DFT results

When the elementary step H2* + O* ⟶ OH* + H* on O-precovered Mo(110) at 10.7 O per nm² (1.12 nm² surface supercell) is calculated with r2SCAN+rVV10//rev-vdW-DF2 (remark: the same calculation in rev-vdW-DF2 missed its lab check on clean surfaces' barriers; the layer has a lower arrangement that the search missed; the layer rearranges into a higher form than its reference, and a lower one may exist), the reaction barrier referenced to the separately adsorbed reactants is 1.43 eV.
We ran optB88-vdW//rev-vdW-DF2 on the CH2C(C)CH + O → CH2C(C)C + OH reaction with all species adsorbed on Ru(10-15) (remark: the same calculation in rev-vdW-DF2 missed its lab check) and found that its reaction barrier referenced to the separately adsorbed reactants is 1.69 eV.